Computed values

GW (G0W0@PBEsol) gives orthorhombic Al₄CO₄ (aluminum tetraoxycarbide) [Cmc2₁] a calculated min. direct gap of 5.917 eV.
HSE06 predicts that tetragonal Hf₄Ba₅O₁₃ [I4/mmm] has a calculated min. direct gap of 5.328 eV.
HSE06 predicts that tetragonal ZrCdN₂ [I4₁/amd] has a calculated min. direct gap of 2.821 eV and a hole effective mass (harmonic mean over directions) of 0.532 m_e.
PBE0 predicts that trigonal Bi₃ScSb₂Se₉ [P3m1] has a calculated min. direct gap of 1.218 eV.
LDA (VWN) gives wurtzite zinc oxide ((10-10) plane strained biaxially by +1.2%) a calculated min. direct gap of 0.662 eV. In experiments on unstrained ZnO (wurtzite, P63mc), the band gap is 3.37 eV.
GW (G0W0@r2SCAN) gives C6H9N3S2 [P21] (at 0.5 GPa) a calculated min. direct gap of 3.754 eV.
SG4 predicts that Cs2AuP [Cmcm] has a calculated min. direct gap of 0.710 eV.
r2SCAN+D4 gives triclinic C₄H₄N₂O₃ [P-1] (pressure: 6 GPa) a calculated min. direct gap of 2.702 eV.
HSE06 gives orthorhombic Sr₂GeO₄ (strontium orthogermanate) [Fddd] (ε = +1.6% along [100], all other strain components zero) a calculated min. direct gap of 5.261 eV.
evGW0@r2SCAN gives monoclinic CaGe₄O₉ [C2] ((010) plane strained biaxially by -1%) a calculated min. direct gap of 6.112 eV.
HSE06 gives monoclinic ordered PbS₀.₂₅Se₀.₅Te₀.₂₅ [C2/m] ((001) plane strained biaxially by -1.5%) a calculated min. direct gap of 0.721 eV.
sX-LDA gives double perovskite BiLuBa₂O₆ a calculated min. direct gap of 3.446 eV.